Simulation summary

| formula | space group | case | theory | remark | maximum zone-center phonon frequency (no LO-TO splitting) [cm^-1] |
|---|---|---|---|---|---|
| LaFBr2 | P63/mmc | +1.5% uniaxial strain along [11-20] | BEEF-vdW | without LO-TO splitting | 280 |
| MgSc₃Ag₂ | P4/mmm, tetragonal | - | HSE06 | without LO-TO splitting | 259 |
| Zn₃Hg₂Te₅ | R3m, rhombohedral | in the Cd₃Hg₂Te₅ lattice | PET-MAD-S 1.6 (machine-learned potential) | without LO-TO splitting | 169 |
| WAlO₄ | Cmmm, orthorhombic | +2% biaxial strain parallel to (001) | LDA | without LO-TO splitting | 852 |
| Zr₂Ti₂GeSi | P4mm, tetragonal | -1% biaxial strain parallel to (001) | HISS | without LO-TO splitting | 368 |
| SrSc2Se4 | Fd-3m | - | PBEsol | without LO-TO splitting | 271 |
| NbSi₄C₅ | P3m1, trigonal | - | PET-OMat-S (machine-learned potential) | without LO-TO splitting | 848 |
| Y₄ZnGa₃ | P4/mmm, tetragonal | - | PBEsol | without LO-TO splitting | 215 |